Simulation summary

[r2SCAN meta-GGA] crystalline TaV on amorphous HfO2 with 2 O/nm² between them (remark: a learned potential made the glass; this method failed its lab check): effective work function of the metal on the dielectric = 3.837 eV
[r2SCAN meta-GGA] a-ZrO₂ covered by Co₃Fe (remark: a learned potential made the glass; this method failed a lab check: effective work function on HfO₂): effective work function of the metal on the dielectric = 4.287 eV